DFT results

AM05 run on Cd₄Al₆O₁₂S [I4̄3m, no. 217] (remark: doubtful) finished: hole effective mass (harmonic mean over directions) = 5.334 m₀
PBEsol run on Cr3NiBi4 [P-3m1] finished: magnetic moment = 1.3 μB/atom
SCAN run on Ba₂RuTaO₆ [P4/mmm, no. 123] finished: density of states N(E) averaged over approximately EF ± 0.2 eV = 0.452 states/eV per atom, maximum site-projected spin moment = 0.000 μ_B
PBEsol run on Ni₃Cu₄ [C2/m, no. 12], uniaxial strain ε = +1% along [010] finished: d_max from Ni to its first coordination shell = 2.513 Å, average transverse strain = -0.330 %